Computed values

| Crystal | Symmetry | Method | Remark | Enthalpy of mixing ΔH_mix from the R32 end members Pd5Sn and Ag5Sn [meV atom⁻¹] |
|---|---|---|---|---|
| Ag4PdSn | C2 | r2SCAN | doubtful | -25.26 |
| SnPd2Ag3 | C2 | AM05 | doubtful: it includes the strain energy of another functional's geometry | -10.94 |